First-principles data

| Crystal | Case | Method | d_min(C–Rh), adsorbate C to surface Rh [Å] | Longest intra-adsorbate C-H bond length [Å] |
|---|---|---|---|---|
| CH3 adsorbed on Rh(111) precovered with 9.9 CO per nm² | 1.01 nm² cell | rev-vdW-DF2 | 2.11 | 1.10 |